According to r²SCAN, the (110) surface of CoPtP (space group Pmn21) (no spin) has a γ_surf of 1.6 J/m². According to r²SCAN, ZrNi₂P₂ (space group I4/mmm) has a rigidity modulus of 65 GPa and an E-modulus of 175 GPa. At the r²SCAN level, Nd₄Ti₂₆N₃₉ (space group C2/m) (remark: 4f moments left out) shows a total magnetic moment per atom of 0.0 μ_B/atom. At the r2SCAN+rVV10 level, Ba5P3 (space group R-3m) (no spin) shows a D_calc of 3.53 g/cc, an E_coh per atom of 3.75 eV/atom and a DOS at EF of 0.72 per eV per atom.